DFT results

According to r²SCAN, Ba3HfO9Rh2 (P-3m1, trigonal) has a phonon contribution to the Helmholtz free energy (T = 50 K) of 52 meV atom⁻¹, a phonon contribution to the Helmholtz free energy (T = 100 K) of 50 meV atom⁻¹, a phonon contribution to the Helmholtz free energy (T = 200 K) of 38 meV atom⁻¹, a phonon contribution to the Helmholtz free energy (T = 298 K) of 18 meV atom⁻¹, a phonon contribution to the Helmholtz free energy (T = 600 K) of -85 meV atom⁻¹ and a phonon contribution to the Helmholtz free energy (T = 1000 K) of -278 meV atom⁻¹.
At the HSE06+SOC level, CB electrons in O9Rb2Si3Ti (P63/m, hexagonal) shows a S (600 K, doping 1e+18 cm⁻³) of -846 μV/K, a S (600 K, doping 1e+19 cm⁻³) of -648 μV/K, a S (600 K, doping 1e+20 cm⁻³) of -449 μV/K and a S (600 K, doping 1e+21 cm⁻³) of -249 μV/K.
At the r2SCAN+U+rVV10 level, F4Fe (P21/c, monoclinic) (at 300 K) shows a phonon frequency below which 50% of the heat is carried of 65 cm-1 and a phonon frequency below which 90% of the heat is carried of 364 cm-1.
At the r2SCAN+rVV10 level, InAlSe2 (I4/mcm) (at 600 K) shows a 3rd-order/2nd-order force ratio in percent for thermal displacements with classical statistics of 26, a percentage of the inverse lifetime of heat-carrying phonons due to four-phonon collisions of 32 and a coherence contribution to lattice thermal conductivity in percent of 13.
At the HSE06+SOC level, As2Ba2Cd (Cmc21, orthorhombic) shows an electrical conductivity per relaxation time σ/τ of the undoped material at 600 K of 0.00013 ×10¹⁸ per Ω m s and an electrical conductivity per relaxation time σ/τ of the undoped material at 900 K of 0.0066 ×10¹⁸ per Ω m s.
According to r²SCAN, Ba3Mg2O14Si4Sr (Cm, monoclinic) has a closest Si–O contact distance of 1.60 Å, a closest Mg–O contact distance of 1.95 Å, a closest Sr–O contact distance of 2.52 Å and a closest Ba–O contact distance of 2.65 Å.
At the r²SCAN level, AsCa2NZn (P21/m, monoclinic) (at 600 K) shows an ω at 50% κ_ph accumulation (100 nm grains) of 64 cm-1 and an ω at 90% κ_ph accumulation (100 nm grains) of 193 cm-1.
At the r2SCAN+rVV10 level, Cu3(TeO3)2Br2 (C2/m) shows an E_f of -0.9 eV/atom.